Compound & Space group & Case & Functional & Remark & Result \\
\hline
CsCrSe2 & R-3m & P substituting for Se, 1 in 14 & r²SCAN+rVV10 & - & net spin moment of the cell 20 μB; largest spin moment on one atom 3.154 μB \\
SrCa$_{2}$Pd$_{2}$(100) surface & P4/mbm, tetragonal & d$_{slab}$ = 11.8 Å & WC & doubtful: it includes the strain energy of another functional's geometry & surface energy 0.85 J/m² \\
ZrCu$_{3}$(0001) surface & P6$_{3}$/mmc, hexagonal & d$_{slab}$ = 10.4 Å & SevenNet-l3i5 (machine-learned potential) & - & surface energy 1.42 J/m² \\
SnAu(110) surface & Pm$\bar{3}$m, cubic & d$_{slab}$ = 12.3 Å & PBEsol+D3(BJ) & doubtful: it includes the strain energy of another functional's geometry & surface energy 1.12 J/m² \\
TaTi2Sn2Se10 & P3m1 & As substituting for Se (site 9 of 10), 1 in 30 & SevenNet-0 (machine-learned potential) & doubtful: it includes the strain energy of another functional's geometry & substitution energy 0.70 eV \\
wurtzite MgS & P6$_{3}$mc, hexagonal & - & HSE & - & theoretical band gap 4.54 eV \\
Zn4SnGe3N8 & P1 & - & PET-OMat-S+D3(BJ) (machine-learned potential) & - & volume 12.0 Å³ per atom \\
Mg$_{2}$VI$_{6}$ & P$\bar{3}$1m, trigonal & - & LDA & - & net magnetic moment 0.33 μB per atom \\
Ga$_{6}$PAs$_{5}$ & C2, monoclinic & - & HSE12 & - & theoretical smallest direct gap 1.793 eV; hole mass (harmonic mean over directions) 0.160 m_e \\
Ag2GeTe3 & Cm & - & GGA-PBEsol & - & volume 30.3 Å³ per atom \\
La$_{7}$YCo$_{3}$ & P3, trigonal & neutral Y-on-La antisite defect (site 3 of 3), 33-site supercell, all Δμ = 0 relative to the elemental phases & GGA-PBEsol & - & formation energy 0.00 eV \\
CaScHf$_{2}$N$_{4}$(110) surface & Imma, orthorhombic & d$_{slab}$ = 4.6 Å & HSE & - & density of states within about 0.2 eV of the Fermi level 0.270 states/eV per atom \\